First-principles data

1. cubic SrTiO3 (Pm-3m), Rh on Ti's site: HSE06 dNN(Rh–O) at q = -1 2.00 Å, off-centre displacement of the Rh atom at charge -1 0.00 Å
2. trigonal yttrium oxyfluoride, Rh dopant on an Y site: DD-RSH-CAM dNN(Rh–O) at q = -3 2.12 Å, off-centre displacement of the Rh atom at charge -3 1.14 Å, dNN(Rh–O) at q = -4 2.06 Å, off-centre displacement of the Rh atom at charge -4 1.22 Å
3. MgZnO2 (Pmc21), Rh dopant on a Mg site, an ordered alloy: r2SCAN (remark: this charge state isn't settled) dNN(Rh–O) at q = +1 2.03 Å, off-centre displacement of the Rh atom at charge +1 0.30 Å
4. Pb2ZrTiO6 (R3m), Rh on Zr's site: r2SCAN (remark: this charge state isn't settled) dNN(Rh–O) at q = +5 1.90 Å, off-centre displacement of the Rh atom at charge +5 0.21 Å